B7N6P (space group I-4m2, No. 119) | PET-OMAD-S (machine-learned potential) | compression modulus 318 GPa
Ta (space group Im-3m) | PBEsol | compression modulus 209 GPa [measured: bulk modulus = 196.3 GPa (bcc, polycrystal, 298 K)]
cubic diamond (C) | PBE | compression modulus 432 GPa [measured: bulk modulus = 442 GPa (diamond, isothermal)]
TiNbN2 (space group P-6m2, No. 187) | SevenNet-l3i5 (machine-learned potential) | compression modulus 285 GPa
TiWN2 (space group Pmm2) | PBEsol | compression modulus 352 GPa
Ca2TiZrO6 (space group P4/mmm, No. 123) | PBE | compression modulus 165 GPa
CoCuIn3 (space group P3m1, No. 156) | PBE | compression modulus 86 GPa
4H-Si | PET-OMAD-S (machine-learned potential) | compression modulus 87 GPa [measured: Si (Fd-3m): bulk modulus = 99 GPa (experimental reference value)]
Hg4SSe3 (space group P3m1, No. 156) | PET-MAD-S 1.6 (machine-learned potential) | compression modulus 48 GPa
Ta2Cl (space group C2/m, No. 12) | PET-MAD-S 1.6 (machine-learned potential) | compression modulus 128 GPa
Li2TaPO6 (space group R-3) | SevenNet-0 (machine-learned potential) | compression modulus 196 GPa
VTiC2 (space group P4/mmm) | PET-MAD-S 1.6 (machine-learned potential) | compression modulus 222 GPa
Mn3Fe3Ni2 (space group P4mm, No. 99) | MEAM (force field) | compression modulus 158 GPa
In4P3As (space group I-42m, No. 121) | PET-OMAD-S (machine-learned potential) | compression modulus 62 GPa
Co3Rh (space group R-3m, No. 166) | MACE-MPA-0 (machine-learned potential) | compression modulus 210 GPa
ScCu2GaO4 (space group P312) | MACE-MPA-0 (machine-learned potential) | compression modulus 132 GPa